Calculated properties

With r2SCAN, we obtain for Ag2CuSbSe4(100) surface in I-42m, No. 121 (5.7 Å film) a work function Φ of 5.04 eV.
Calculations on B1 neptunium monosulfide(001) surface (10.8 Å film) with PBEsol+D4 yield a work function Φ of 2.97 eV.
Calculations on BaGa3Al(100) surface in I4mm, No. 107 (11.4 Å film) with rev-vdW-DF2 yield a work function Φ of 3.66 eV.
Calculations on Y2NiZn(110) surface in Fm-3m, No. 225 (12.1 Å film) with LDA yield a work function Φ of 2.77 eV.
Calculations on Y6GaSn2(10-10) surface in P-62m, No. 189 (21.3 Å film) with HSE06 yield a work function Φ of 2.88 eV.
With HSE12s, we obtain for a (001) slab of Fe2Pd8Au (about 12 Å thick (on the ordered crystal's own axes), with Ni for the outermost Pd) a work function Φ of 4.07 eV.
Calculations on BaAuBiSe3(100) surface in P21/m, No. 11 (8.4 Å film) with r2SCAN yield a work function Φ of 4.46 eV.
With HISS, we obtain for Fe3CoNi(110) surface in P4mm, No. 99 (6.9 Å film) a work function Φ of 4.02 eV.
Calculations on a (110) slab of Ir2Co2NiAl5 (about 8 Å thick ({101} on the underlying tetragonal axes), with Ag for the outermost Al) with PBEsol+SOC yield a work function Φ of 4.49 eV.
With r2SCAN, we obtain for CaMgAl(10-10) surface in P-62m, No. 189 (6.8 Å film) a work function Φ of 2.95 eV.
With PBEsol, we obtain for TaCu5(110) surface in P4/mmm, No. 123 (7.7 Å film) a work function Φ of 4.63 eV.
Calculations on the (100) surface of TaRhNiZn in I-4m2 (5.8 Å film) with r2SCAN+rVV10 yield a work function Φ of 4.62 eV.
With r2SCAN, we obtain for LaPtGa2Al(100) surface in Imm2, No. 44 (12.8 Å film) a work function Φ of 4.02 eV.
With PBEsol, we obtain for the (100) surface of SrCuMnGe2 in I-4m2 (6.3 Å film) a work function Φ of 3.65 eV.
With PBEsol, we obtain for Co4Cu(10-11) surface in R-3m, No. 166 (6.4 Å film) a work function Φ of 4.57 eV.
Calculations on the (001) surface of Ti3Ni in Cmcm (6.1 Å film) with r2SCAN yield a work function Φ of 4.03 eV.